Computed values

amorphous SiO₂ film surface with an areal OH density of 4.1/nm², reaction O-H* + Ru(EtCp)2 → O-Ru(EtCp)* + EtCpH (Ru(EtCp)2 = bis(ethylcyclopentadienyl)ruthenium) at a full inhibitor layer of tris(dimethylamino)(methyl)silane (bound by SiMe(NMe2)3 + H* → SiC5H15N2* + C2H7N; 1.4 per nm²), less one molecule per cell,, 1.45 nm² of surface per supercell; rev-vdW-DF2//r²SCAN+rVV10 (remark: not checked against measurements; one patch of a glass that a learned potential made; the slab has a lower form); transition-state energy (relative to the separated reactants): 1.04 eV; activation barrier (from the adsorbed state): 2.11 eV; reaction energy (from the separated reactants to the adsorbed products): -0.19 eV; reaction energy (from the separated reactants to the separated products): 1.72 eV